First-principles data

Crystal	Symmetry	Theory	Energy relative to the P4/mmm structure [meV/atom]
barium zirconium titanium oxide (Ba2ZrTiO6)	Fm-3m	GGA-PBE	-10.63
strontium zirconium titanium oxide (Sr2ZrTiO6)	Fm-3m	MACE-MPA-0 (machine-learned potential)	-14.03
strontium tin titanium oxide (Sr2SnTiO6)	I4/m	r²SCAN	-17.48
lead zirconium titanium oxide (Pb2ZrTiO6)	I4mm	SevenNet-l3i5 (machine-learned potential)	-46.40